Computed values

Calculations on ordered K0.5Li0.5TaO3 in R32 with PBEsol yield a formation energy per atom of -2.7 eV/atom.
Calculations on HfZrTiN3 in P-6m2 with PBE yield a formation energy per atom of -1.6 eV/atom.
With rev-vdW-DF2, we obtain for ordered HfS0.75Se0.25Te in P3m1 a formation energy per atom of -1.2 eV/atom.
Experiment gives In2Te3 (F-43m) a formation enthalpy of -0.408 eV/atom (298 K). Calculations on In2Te3 (diindium tritelluride) in C2/m with PET-OMat-S (machine-learned potential) (remark: doubtful: it includes the strain energy of another functional's geometry) yield a formation energy per atom of -0.2 eV/atom.
Calculations on ordered BiAl0.5Ga0.5O3 in R3 with MACE-MPA-0 (machine-learned potential) yield a formation energy per atom of -1.9 eV/atom.
With PET-MAD-S 1.6 (machine-learned potential), we obtain for Zr5CN4 in R-3m a formation energy per atom of -1.8 eV/atom.
With PBE+D3(BJ), we obtain for ReMoS3Se in P3m1 a formation energy per atom of -0.6 eV/atom.
Calculations on CdTaVO6 in P-1 (P-1-ordered, unlike-pair fraction 67%) with PBE (remark: doubtful: it includes the strain energy of another functional's geometry) yield a formation energy per atom of -2.3 eV/atom.
Calculations on YGaN2 in P-4m2 with LDA yield a formation energy per atom of -1.3 eV/atom.
With PBE, we obtain for ScSn2TaO6 in Pmm2 a formation energy per atom of -2.3 eV/atom.
With WC, we obtain for PbGeSTe in R3m a formation energy per atom of -0.3 eV/atom.
With PBE, we obtain for Mg14SiAs in Amm2 a formation energy per atom of 0.0 eV/atom.